First-principles data

Within HSE06 ΔSCF on r2SCAN+rVV10 geometries, an N atom (bonded to 2 C, and to Cu of the surface) of intact adsorbed pyridine on Cu2O(111) (clean surface) (coverage 0.81 per nm²) (remark: its lab check passed, but had no case like this; another termination may be more stable; the surface is metastable, as it has a lower form; includes a rearrangement of the slab; less sure, as electrons probably drifted into a level that the hole pulls down) is found to have a core-level N 1s binding energy (from the vacuum level of the adsorbate-free surface, calibrated to one measured line) of 405.58 eV.
an extra F atom in amorphous Ta50C25N25 (in one cell, at the highest saddle of the easiest endless path, with nearby atoms Ta 2.10, Ta 2.16, N 2.23, N 2.25, Ta 2.40, Ta 2.57 Å away, without zero-point energy) was studied in r²SCAN (remark: not checked against measurements; a site's energy may be too low, if the glass itself settled; a most stable site has a host atom moved to another place, and a lower one may have been missed; an unconverged hop may be higher; for H in metallic glasses such barriers are mostly above the measured ones; a learned potential made the glass), where its activation energy of diffusion equals 3.01 eV.